| crystal | symmetry | system | functional | remark | result |
|---|---|---|---|---|---|
| Ti3C2Ge MAX phase | - | +0.8% equibiaxial strain in (0001) | AM05 | - | mean density of states in a window of roughly ±0.4 eV centred on EF 0.321 states/eV per atom |
| indium bismuth antimonide (In4BiSb3) | I4mm, No. 107 | - | r²SCAN | doubtful: it relaxed to a cell whose proportions differ from the given one's by over 8% | average volume per atom 30 Å^3/atom |
| copper aluminum tin oxide (CuAlSn2O6) | R3, No. 146 | - | r²SCAN | without LO-TO splitting | maximum zone-center phonon frequency (no LO-TO splitting) 674 cm-1 |
| Sr3Ti2PbO9 | P-3m1 | - | HSE06 | - | average volume per atom 13 Å^3/atom |